Task: estimate the RPBE//rev-vdW-DF2 result for Ru(CH2CHCHCH2)(CO)3* → Ru(CH2CHCHCH)(CO)3* + H* on Ru(0001) already carrying 7.5 × 10¹⁴ CO/cm² (1.59 nm² cell) (remark: it binds differently on the clean surface).
Answer: ETS(covered) − ETS(clean), both relative to the gas phase 3.41 eV

Task: estimate the rev-vdW-DF2 result for the reaction HCOOH* → HCO* + OH* on Ir(111) precovered with 1.9 hfac per nm² (1.61 nm² cell, hfac: hexafluoroacetylacetonate) (remark: this method missed its lab check on clean surfaces' barriers; the clean surface's cell may differ in width).
Answer: ETS(covered) − ETS(clean), both relative to the gas phase 0.09 eV

Q: What does r2SCAN+rVV10//rev-vdW-DF2 give for the reaction Mo(CH2CHCH2)Cp(CO)2* + O* → Mo(CH2CHCH2)Cp(CO)* + CO2* on Mo(321) precovered with 10.8 O per nm² (1.67 nm² cell) (remark: the same calculation in rev-vdW-DF2 missed its lab check on clean surfaces' barriers; the barrier may be far too high, as the path may not begin at the reactant's lowest pose; the layer rearranges into a higher form than its reference, and a lower one may exist; the clean surface was searched harder than the layer; only an estimate, as no saddle converged; it binds differently on the clean surface; the clean surface's cell may differ in width)?
A: The ETS(covered) − ETS(clean), both relative to the gas phase is 6.05 eV.

Task: estimate the optB88-vdW//rev-vdW-DF2 result for the decomposition of H2O* into OH* and H* over Rh(111) with MeCp preadsorbed at 1.9 × 10¹⁴ cm⁻² (1.57 nm² cell) (remark: the same calculation in rev-vdW-DF2 missed its lab check on clean surfaces' barriers; it binds differently on the clean surface; the clean surface's cell may differ in width).
Answer: ETS(covered) − ETS(clean), both relative to the gas phase -0.10 eV